| Formula | Space group | Case | Theory | Result |
|---|---|---|---|---|
| NbSe7TaTe | P1, triclinic | - | DFT-PBEsol | Se–neighbour distance averaged over the 5 closest atoms 2.798 Å |
| AlAsCa(11-20) | P3m1, trigonal | t_film = 7.9 Å | DFT (LDA) | electron affinity χ 2.92 eV |
| monoclinic cobalt monogermanide(100) | - | t_film = 11.6 Å | DFT-PBE | surface energy γ 1.68 J/m^2 |
| CuSc | Cmcm | (010) surface, 19.8 Å film | DFT-PBEsol | surface energy γ 1.30 J/m^2 |